Within r²SCAN+rVV10, MoF₆ on the (111) face of fluorinated bixbyite Y₂O₃ with 3.1 bridging F/nm² (coverage 0.52 × 10¹⁴ cm⁻², molecular state) (remark: not checked against measurements; partly dissociated, with a bond stretched by over 18%; a bond of the surface opens) is found to have a binding energy to the surface (negative if bound) of -3.07 eV.

Within HISS, near-interfacial oxygen vacancy in the Al₂O₃/GaN(0001) system (1.7 Å into the amorphous Al2O3 from interface 2, the N face, (000-1), of GaN against Al2O3, total charge +1, reaction: H in the O vacancy → the vacancy + H on a nearby anion) (remark: one path at one site in one model; an end point may not be fully relaxed; the path dips below its end; not checked against measurements) is found to have an energy difference between final and initial states, E_f − Ei of 2.79 eV.

An O atom (bonded to 2 Ga and 2 Zn; 2.98 Å from the defect) at an O vacancy holding one H (charge +1; as H on metal; the missing O was bonded to 2 Ga and 2 Zn; nearest metals Zn at 1.8 Å, Ga at 1.9 Å, Ga at 2.4 Å, Zn at 2.4 Å and Ga at 3.5 Å) in amorphous In-Ga-Zn oxide (In:Ga:Zn = 1:3:6) was studied in r²SCAN (remark: not checked against measurements; a learned potential made the glass; without the cell's charged background, about 0.2 eV higher per unit of positive charge; with the core hole its sign may differ), where its initial-state ΔBE(O 1s) vs. the O mean in the defect-free film equals 0.86 eV and its O 1s BE shift (initial state only, same atom, defective minus pristine) equals 0.02 eV.

Within LAK ΔSCF on r²SCAN geometries, a Zn atom (neighbours O at 1.97, 2.02, 2.05, 2.14 and 2.16 Å; nearest metal In at 2.84 Å) in amorphous 3:2:1 indium-gallium-zinc oxide (defect-free quenched configuration #4) (remark: not checked against measurements; a learned potential made the glass) is found to have a Zn 2p core-level binding energy shift relative to the Zn average in the defect-free film of -0.02 eV.

Within RPBE//rev-vdW-DF2, the reaction NH3* + Cl* → NH2* + HCl* on Sc/Si-terminated ScSi(010) (axes c < a < b) (remark: freeing the products takes more than this barrier; the path's real top is probably higher; only an estimate, as no saddle converged; a reactant or product has no intact minimum) is found to have an activation energy relative to the separately adsorbed reactants of 1.84 eV.

F at an interstitial site paired with F at an interstitial site in Ge (at the measured lattice, charge 0, C2h symmetry, atom: one of the defect's two F, with 2 Ge and 1 F as neighbours) was studied in r²SCAN (remark: the cell may be too small), where its largest eigenvalue of the on-site force-constant matrix (all other atoms held fixed) equals 7.93 eV/Å², its self-force constant along the middle principal axis with the rest of the lattice frozen equals 7.68 eV/Å² and its on-site IFC (softest axis, other atoms fixed) equals 1.02 eV/Å².

the aqueous cleavage of the Sn-O bond of SnF3-OSn(OH)3 (a cluster model of SnO2) by OH⁻ (3 further explicit waters, etchant at 1 mol/L, hydrolysis) was studied in LC-ωPBE-D3(BJ)/SMD//B3LYP-D4 (remark: this method missed its lab check; the metal has fewer neighbors than in many solids, so may react far more easily than its film; the metal may hold too few waters; ωB97M-V's barriers on metals are below measured ones; forms with a further bridge, which can be much lower, were left out), where its ΔG‡ at 25 °C (maximum rise in G from the reactants or any prior minimum) equals 73.2 kJ mol⁻¹ and its log10 of the pseudo-first-order Eyring rate constant per bond in s⁻¹ at 25 °C and 1 mol/L etchant equals 0.0.

An O atom (bonded to 2 In and 1 Ga; to 4 In without the defect; 2.30 Å from the defect) at an O vacancy with one H 2.3 Å away (charge -1; as H on metal; the missing O was bonded to 4 In; the metals nearest to the vacant site are Ga at 1.6 Å, In at 2.2 Å, In at 2.3 Å, In at 2.6 Å and In at 3.7 Å) in amorphous oxide of In and Ga in the atomic ratio 3:1 was studied in r²SCAN (remark: such values missed their lab check; a learned potential made the glass; it may ionize in a larger cell; metals trap two of the electrons, and in HSE06 such forms are almost never as stable as charge +1), where its electric quadrupole coupling constant C_Q of the O-17 nucleus equals 3.06 MHz and its η (EFG) equals 0.29.

An ordered monolayer of the phosphonic acid C18H39O3P (R-PO(OH)2 → RPO3* + H2, R = octadecyl) on Ni(111) (clean surface) (grafting density 4.81 molecules/nm², 1 per simulation cell) was studied in optB88-vdW on rev-vdW-DF2 geometries (remark: this kind of calculation missed its lab check; such changes were mostly too negative; noisy by about 0.05 eV), where its overlayer-induced change in work function ΔW equals -1.13 eV.

The Sb primary knock-on atom (PKA) in GaSb (F4̄3m) (struck atom bonded to 4 Ga, 144 atoms per cell, 0 K, momentum transfer along [1 0.08 0.09], 55° off the direction to a bonded atom, Ga lying 4.8 Å downrange at a lateral offset of 1.6 Å) was studied in r²SCAN molecular dynamics (remark: not checked against measurements; the atoms were still rearranging at a trajectory's end), where its Ed (any lasting lattice damage) equals 12.5 eV and its displacement threshold energy Ed for creating a Frenkel pair of any atom equals 15.0 eV.

Within PBEsol + Boltzmann transport with a constant mean free path, CaCuSn (Imm2) (r²SCAN meta-GGA geometry, axes labelled b, c, a from longest to shortest) (remark: the same calculation in r2SCAN missed its lab check; so anisotropic that a polycrystal's value can lie far from the mean) is found to have an ordinary low-field Hall coefficient RH for B ∥ a at 295 K (negative for electrons) of 3.34 ×10⁻¹⁰ m³/C, a low-field Hall coefficient R0 for H ∥ b at T = 295 K of 6.72 ×10⁻¹⁰ m³/C, a low-field ordinary RH (295 K, H ∥ c) of 3.83 ×10⁻¹⁰ m³/C and a directional mean of the ordinary Hall coefficient for ωcτ ≪ 1 at 295 K (RH < 0 for electrons) of 4.63 ×10⁻¹⁰ m³/C.

the gas-phase ligand substitution of Ti(CH₃)Cl₃ with SiH₃N(CH₃)₂, giving Ti(N(CH₃)₂)Cl₃ and releasing SiH₃CH₃ was studied in ωB97M-V//ωB97X-D3(BJ), where its Eckart tunnelling factor κ at 100 °C for the highest TS equals 1.1, its Eckart tunnelling factor κ at 200 °C for the highest TS equals 1, its Eckart tunnelling factor κ at 300 °C for the highest TS equals 1 and its Eckart tunnelling factor κ at 400 °C for the highest TS equals 1.

Within r²SCAN on r²SCAN+rVV10 geometries, a C atom (in C7H18NSi, which has no bond to the surface; bonded to 3 H and Si; C-Si 1.86 Å) of reacted trimethyl(pyrrolidino)silane (turned into C7H18NSi (with H from the slab, with no bond to the surface)) on anatase TiO₂(001) hydroxylated to 4.7 terminal OH groups/nm² (0.78 nm⁻² coverage) (remark: the real surface's full reconstruction is left out; other products may be lower) is found to have a ground-state QTAIM charge of C of -0.67 e, a Bader charge on C in the core-hole state, including the charge of the hole of -1.38 e and a Bader electrons gained by the adsorbate upon core-hole creation (overestimates the charge transfer) of 0.06.

Within HSE06 on r²SCAN geometries, a Zn atom (bonded to 5 O at 1.94 to 2.19 Å) in amorphous oxide of Ga and Zn in the atomic ratio 1:2 (defect-free quenched configuration #3) (remark: such values missed their lab check; a learned potential made the glass) is found to have a ⁶⁷Zn quadrupolar coupling constant C_Q of 25.2 MHz.

Within one-shot HSE06 on r²SCAN+rVV10 orbitals and geometries, a freestanding Hf₀.₅Zr₀.₅O₂ membrane with (100) faces and 6 cation layers, derived from the centrosymmetric Pbcn polymorph (indexed with a = 4.9 Å, b = 5.7 Å, c = 5.2 Å, alternating Hf/Zr planes, -3% in-plane biaxial strain, unpassivated) (remark: not checked against measurements; it may have no barrier to the lower form; only metastable; the k-mesh can miss a band edge) is found to have an ionization energy of the surface with the higher vacuum level of 7.95 eV, an ionisation potential referenced to the lower of the two faces' vacuum levels of 7.69 eV, an EEA on the high-vacuum-level side of the film of 3.08 eV and a depth of the conduction band minimum below the lower of the two surface vacuum levels of 2.82 eV.

Within DD-r²SCAN, an Os atom occupying an Al lattice site in AlN (spin magnetic moments of 3 and 2 μB in charge states -2 and -3, respectively) (remark: such values missed their lab check) is found to have a vertical optical transition energy for electron ionization at q = -3 of 1.75 eV and a photon energy of vertical emission on hole capture at charge -3, if radiative of 4.90 eV.

A Zn atom (bonded to 4 O; 3.78 Å from the defect) at interstitial H (charge +1; as a hydroxyl; nearest metals Zn at 2.6 Å, In at 2.6 Å, Ga at 2.6 Å, In at 2.7 Å and Zn at 2.8 Å) in amorphous InGaZnO4 was studied in LAK on r²SCAN geometries (remark: such values missed their lab check; a learned potential made the glass; includes a lasting rearrangement of the glass), where its ⁶⁷Zn quadrupolar coupling constant C_Q equals -17.6 MHz.

Within r²SCAN, sulfur-doped AlAs (F-43m) with a dopant concentration of 3.4×10²⁰ atoms/cm³ (1.56% of the arsenic replaced) (regularly spaced neutral dopants, constrained to the pristine r2SCAN cell, no SO coupling) (remark: not checked against measurements) is found to have a Fermi level position with respect to the conduction band edge (EF − Ec) of 0.215 eV.

splitting of SiH(CH₃)₃* into SiH(CH₃)₂* and CH₃* on the (110) face of molybdenum with preadsorbed bromine at 5.3 × 10¹⁴ cm⁻² (periodic surface cell of 1.12 square nanometres) was studied in RPBE//rev-vdW-DF2 (remark: the layer rearranges into a higher form than its reference, and a lower one may exist; only an estimate, as no saddle converged; it binds differently on the clean surface), where its ΔΔE_TS (covered − clean, each vs. gas phase) equals 0.35 eV.

Within r²SCAN ΔSCF, an N atom (bonded to 6 Ti at 2.02 to 2.15 Å; 3.0 Å from the defect's centre; 2.1 Å into the electrode from the electrode's outer plane) at C on N's site (in the electrode's outer plane) in a stack of TiN(001)/m-HfO₂(010)/TiN(001) stack (remark: atoms' shifts narrowly missed their lab check; one small model of the interface; the stack has a lower, rebuilt form) is found to have a N 1s core-level shift relative to the same atom in the defect-free structure of -0.06 eV.

Within HSE06 ΔSCF on r²SCAN geometries, an O atom (neighbours Zn at 1.87 Å (which has 4 O), Ga at 1.88 Å (5 O), Zn at 1.95 Å (4 O)) in amorphous oxide of Ga and Zn in the atomic ratio 2:1 (defect-free quenched configuration #8) (remark: not checked against measurements; a learned potential made the glass) is found to have an O 1s core-level binding energy shift relative to the O average in the defect-free film of -0.80 eV.

Within LAK ΔSCF on r²SCAN geometries, an N atom (bonded to 1 Si at 1.72 Å and 5 Ti at 2.16 to 2.66 Å; 3.0 Å from the defect's centre; 0.5 Å outside the electrode's outer plane) at an N vacancy (in the electrode's outer plane) in a stack of TiN(001)/a-SiO₂/TiN(001) (+1.7 O/nm²) (remark: atoms' shifts narrowly missed their lab check; one small model of the interface) is found to have a Fermi-level-referenced N 1s binding energy (calibrated with one measured line) of 397.55 eV and a N 1s CLS vs. the average BE in the defect-free electrode interior of 0.38 eV.

layered hexagonal phase of AlN containing zinc at 16.7% and silicon at 16.7% of the cation sites, constrained to stay flat (+3% biaxial strain relative to the wurtzite phase's (0001) plane, one Al₃₂Zn₈Si₈N₄₈ SQS cell) was studied in r²SCAN+rVV10, where its effective coordination number of Al equals 3.9, its average bond distance of Al to its bonded neighbors equals 1.884 Å, its effective coordination number of Zn equals 4.0, its average bond distance of Zn to its bonded neighbors equals 1.992 Å, its effective coordination number of Si equals 3.7 and its average bond distance of Si to its bonded neighbors equals 1.766 Å.

the Cl_O defect in a-In-Ga-Zn-O with a cation ratio of In:Ga:Zn = 1:4:1 (averaged over sites, EF = CBM, ½Cl₂ and ½O₂ references) was studied in HSE06 (relaxed in HSE06) (remark: a learned potential made the glass; not checked against measurements), where its formation energy of the defect in the +1 charge state equals 2.37 eV.

Within rev-vdW-DF2//r²SCAN+rVV10, SiF₄ on clean β-Si₃N₄(0001) (coverage 0.67 × 10¹⁴ cm⁻², molecular state) (remark: not checked against measurements; partly dissociated, with a bond stretched by over 18%; the surface is metastable, as it has a lower form; at best metastable, as a reacted form is lower in r2SCAN+rVV10) is found to have a binding energy to the surface (negative if bound) of -0.65 eV.

substitutional S at the Ti site 3.8 Å below the Si/Ti-terminated Ti₅Si₃(0001) surface was studied in rev-vdW-DF2 (remark: this method missed its lab check on pure metals), where its E_sub (S from H₂S(g) − H₂(g), Ti to Ti(s)) equals 2.22 eV.

Within HSE06, a Sc atom occupying a Hf lattice site in polar orthorhombic HfO₂ (Pca2₁) (charge +1, spin 1, about C1 symmetry, nucleus: O with 2 Hf at 2.03 to 2.13 Å and 1 Sc at 2.13 Å, 2.65 Å from the atom with the most spin) (remark: a lower, rearranged state exists; the electron may be partly the host's own) is found to have an atomic p spin population ρp (PAW sphere) of 0.062 electrons.

the product complex of the gas-phase protolysis MnCp2 + HI → MnCpI + CpH (sextet) was studied in ωB97X-D3(BJ) (remark: a ground state's spin is unsure), where its entropy change from the isolated reactants at 298 K and 1 bar equals -125.4 J/(mol K).

Within rev-vdW-DF2, the band of the antisymmetric deformation of CH3 bonded to N (the lower in wavenumber of 2 such; one mode per cell) at the reacting site before the step NMe2* + H* → HNMe2 (earlier: HNMe2 dissociates at a bond to H) on bare Ir(111) (1.0 nm² cell) (remark: not checked against measurements) is found to have an infrared intensity I⊥ (per cell, field perpendicular to the surface plane) of 0.0 km/mol.

Within PW6B95-D3(BJ)//ωB97X-D3(BJ), the gas-phase protolysis TaH3Cp2 + CH3OH → TaH3(CH3O)Cp + CpH (remark: the same calculation in ωB97M-V missed its lab check on activation energies) is found to have a ΔH‡(298 K) relative to separated reactants on the singlet surface of 142.4 kJ mol⁻¹.

Al₃Ir (P6₃/mmc) was studied in r²SCAN (remark: not checked against measurements), where its ballistic conductance per cross-sectional area of the bulk crystal for [11̄00] transport at 300 K equals 0.234 ×10¹⁵ S/m².

substitutional N on the C site with added H near the SiO₂/4H-SiC{0001} interface (4H-SiC(0001) Si-face/SiO₂, interface no. 1, 3.9 Å on the semiconductor side) was studied in r²SCAN (remark: one site in one model; the passivant doesn't stay bonded at the defect; not checked against measurements), where its binding energy (positive if bound) relative to interstitial H 7.0 Å into the 4H-SiC, Fermi level at mid-gap of 4H-SiC equals 0.76 eV and its ΔEb (positive if bound) with respect to H_i 7.0 Å deep in the 4H-SiC, EF = E_CBM(4H-SiC) equals 0.94 eV.